{"compound": "low-density a-InGaZnO4 model with ρ = 5.24 g·cm⁻³", "system": "Ga atom (bonded to 4 O; 2.85 Å from the defect) at an O vacancy with one H 2.8 Å away (charge -1; as H on metal; the missing O was bonded to 2 Ga and 2 Zn; the metals nearest to the vacant site are Ga at 1.5 Å, Ga at 1.6 Å, Zn at 2.5 Å, Zn at 2.8 Å and Ga at 3.6 Å)", "method": "r²SCAN", "remark": "such values missed their lab check; a learned potential made the glass; metals trap two of the electrons, and in HSE06 such forms are almost never as stable as charge +1; the sign means little, as η is near 1", "⁷¹Ga QCC (C_Q) [MHz]": 15.9, "quadrupole asymmetry parameter η": 0.96}